Calculated properties

[r2SCAN on r2SCAN+rVV10 geometries] isolated slab with 8 metal-atom layers built from bulk ferroelectric Pca21 ZrO2 in the (001) orientation, polar axis along c, bare slab, optimized in-plane lattice constants, areas and face labels from the as-cut cell and its polarization (remark: not checked against measurements): ΔE_bulk of the parent phase relative to the m-phase (P21/c) = 50.0 meV per cation